r2SCAN+rVV10 run on Cl-saturated Ge(111) (one Cl bonded to each top Ge atom) after 3.2 Cl per nm² has been adsorbed, reaction HCl(g) → Cl(surface) + 1/2 H2(g), 1.25 nm² cell (remark: this method missed its lab check on metals; a rebuilt layer, which a real surface needn't reach) finished: mean reaction energy (from zero up to this coverage) = 0.18 eV
RPBE//r2SCAN+rVV10 run on Cl adsorbed on clean GaN(10-10), coverage 6.1 nm⁻², reaction HCl(g) → Cl(surface) + 1/2 H2(g), 0.99 nm² cell (remark: not checked against measurements; a rebuilt layer, which a real surface needn't reach) finished: mean reaction energy (from zero up to this coverage) = -0.28 eV
rev-vdW-DF2//r2SCAN+rVV10 run on (1-102)-oriented α-phase Al2O3 (initially adsorbate-free) with 2 Cl substituted per O removed, at 6.6 O removed per nm², reaction O(surface) + 2 HCl(g) → 2 Cl(surface) + H2O(g), 1.22 nm² cell (remark: not checked against measurements; a rebuilt layer, which a real surface needn't reach) finished: mean reaction energy (from zero up to this coverage) = -0.58 eV, mean reaction energy (from 4.1 per nm² up to this coverage) = 0.25 eV
RPBE//r2SCAN+rVV10 run on Br-substituted H/4H-SiC(0001) (one H atop each outermost Si, 6.1 H per nm² replaced), reaction H(surface) + HBr(g) → Br(surface) + H2(g), 0.98 nm² cell (remark: r2SCAN+rVV10 missed its lab check on metals; on the hexagonally stacked one of this polytype's two terraces) finished: mean reaction energy (from zero up to this coverage) = -0.29 eV, mean reaction energy (from 3.1 per nm² up to this coverage) = -0.03 eV
r2SCAN+rVV10 run on initially bare tetragonal SrTiO3(001), SrO-ended, after adsorbing 7.4 HCl per nm², reaction HCl(g) → HCl(surface, split or whole), 1.21 nm² cell (remark: not checked against measurements; a rebuilt layer, which a real surface needn't reach) finished: mean reaction energy (from zero up to this coverage) = -1.94 eV, mean reaction energy (from 5.0 per nm² up to this coverage) = -1.41 eV
r2SCAN+rVV10 run on clean C(100)-(2×1) surface of diamond, with symmetric dimers, after uptake of 7.9 Cl atoms/nm², reaction Cl(g) → Cl(surface), 1.01 nm² cell (remark: this method missed its lab check on metals; r2SCAN+rVV10's magnetism here may be an artefact) finished: mean reaction energy (from zero up to this coverage) = -3.48 eV
RPBE//r2SCAN+rVV10 run on originally adsorbate-free Si(111) in the (2×2) adatom/rest-atom reconstruction, with 3.9 I nm⁻² added by adsorption, reaction I(g) → I(surface), 1.53 nm² cell (remark: r2SCAN+rVV10 missed its lab check on metals; a rebuilt layer, which a real surface needn't reach) finished: mean reaction energy (from zero up to this coverage) = -2.58 eV
RPBE//r2SCAN+rVV10 run on TiSi2(C54)(001), rearranged from the bare surface, at 5.1 adsorbed N per nm², reaction NH3(g) → N(surface) + 3/2 H2(g), 1.57 nm² cell (remark: not checked against measurements; a rebuilt layer, which a real surface needn't reach) finished: mean reaction energy (from zero up to this coverage) = -0.19 eV
r2SCAN+rVV10 run on initially clean NbN(100) after O-for-N substitution at 2.6 nm⁻², reaction N(surface) + 1/2 O2(g) → O(surface) + 1/2 N2(g), 0.78 nm² cell (remark: not checked against measurements; a rebuilt layer, which a real surface needn't reach) finished: mean reaction energy (from zero up to this coverage) = -1.84 eV